Calculated properties

| compound | space group | system | method | remark | result |
|---|---|---|---|---|---|
| HRhS2 | - | As substituting for S (4-fold site) in a sheet, 1 in 16 | DFT-LDA | doubtful | vacuum work function 5.52 eV |
| Cd$_{4}$HgS$_{4}$Se(11$\bar{2}$0) slab | R3m | 6.2 Å film | r²SCAN+D3(BJ) | - | calculated minimum direct energy gap 1.823 eV |
| HfNb$_{11}$(010) slab | Cmmm | 20.9 Å film | GGA-PBEsol | - | calculated bandgap 0.00 eV |
| Zr6Pb2O | P4/mnc | neutral O interstitial, 36-atom cell, from the pure elements | GGA-PBEsol | - | E$_{form}$ -2.99 eV |
| LaIrSn$_{3}$(100) slab | I4mm | 4.8 Å film | optB88-vdW | - | average DOS within approximately ±0.2 eV of the Fermi level 0.856 states/eV per atom |
| SrRh$_{2}$Zn(10$\bar{1}$0) slab | R$\bar{3}$m | 7.6 Å film | vdW-DF2 | - | average DOS within approximately ±0.2 eV of the Fermi level 1.068 states/eV per atom |
| Mn$_{2}$CuCoSe$_{4}$ | P$\bar{4}$2m | - | r²SCAN | - | average DOS within approximately ±0.4 eV of the Fermi level 0.409 states/eV per atom; spin polarisation in the vicinity of the Fermi level 77.82 %; max. atomic spin moment m$_{s}$ 3.842 μB |
| MoCo2Al | Fm-3m | - | HSE | - | average DOS within approximately ±0.4 eV of the Fermi level 0.336 states/eV per atom; spin polarisation in the vicinity of the Fermi level 91.42 %; max. atomic spin moment m$_{s}$ 1.513 μB |
| inverse Heusler Mn$_{2}$CoSb | - | - | r²SCAN | doubtful: the cell may not be fully relaxed | average DOS within approximately ±0.4 eV of the Fermi level 1.030 states/eV per atom; spin polarisation in the vicinity of the Fermi level -60.22 %; max. atomic spin moment m$_{s}$ 3.464 μB |
| Pd$_{2}$InGa(110) slab | P4/mmm | 10.9 Å film | MVS | - | calculated bandgap 0.00 eV |
| Hf$_{3}$ZrN | Pm$\bar{3}$m | - | HSE | - | B$_{0}$ 145 GPa |
| RbK3Au2Sb2 | Pm | neutral Rb vacancy, 32-atom cell | RS-DDH | - | calculated maximum bandgap in the neighbourhood of the Fermi energy 1.065 eV; max. atomic spin moment m$_{s}$ 0.119 μB |
| TaPd2 | I4/mmm | (001) surface, 12.5 Å film | HSEsol | doubtful: it includes the strain energy of another functional's geometry | surface energy per unit area 2.48 J/m² |
| Ga$_{2}$AlN$_{2}$P | P3m1 | neutral Ga monovacancy (V$_{Ga}$) (next to 1 N), 24-atom cell | WC | - | average DOS within approximately ±0.4 eV of the Fermi level 0.147 states/eV per atom |
| Rb2KAu3Bi2 | R-3m | neutral Bi interstitial, 32-atom cell | LAK | - | calculated occupied-unoccupied gap 0.000 eV |
| Zr$_{2}$PdSe$_{6}$(001) slab | C2/m | 10.1 Å film | WC | - | calculated bandgap 0.00 eV |